First-principles data

Calculations on the mean spectrum of 8 random O atoms in amorphous InGaZnO₄ (a-InGaZnO₄) (defect-free, melt-quenched sample 1, broadened by 1 eV, energy scale aligned to the experimental peak of ZnO) with LAK with a full core hole on r²SCAN geometries (remark: not checked against measurements; a learned potential made the glass) yield an absorption cross-section at the only O K-edge peak of 0.92 Mb.